Simulation summary

crystal & symmetry & method & small-sphere absorption in water over the 400–700 nm range [μm²/μm³] & small-sphere absorption in water over the 700–1350 nm range [μm²/μm³] \\
\hline
ZnGaSn₂ & P4/mmm & r²SCAN & 3.3 & 0.96 \\
Sr₂YScSe₄ & P2/m & r2SCAN+rVV10 & 11 & 28 \\
Sc3N2S & P63/mmc & r²SCAN & 15 & 14 \\
Y₄Pt₃Ga₁₆ & P4/mmm & r²SCAN & 11 & 3.4 \\
MgPd₃Al₉ & C2/m & r²SCAN & 9.7 & 3.1 \\
BaSrAu₂In₂ & P3̄m1 & r²SCAN & 39 & 7.4 \\
VRh3 & Pm-3m & r²SCAN & 5.5 & 1.9 \\
Zr₃CSb & Cmcm & r²SCAN & 16 & 5.4 \\
Ca₃Pd₄Al₂ & C2/m & r²SCAN & 34 & 5.2 \\
La₂Cu₁₅Al₂ & R3̄m & r²SCAN & 22 & 3.1 \\
Y₅Ga₂Bi & I4/mcm & r²SCAN & 19 & 5.9 \\
HfMo2Ga2 & P4/mbm & r²SCAN & 9.5 & 4.3 \\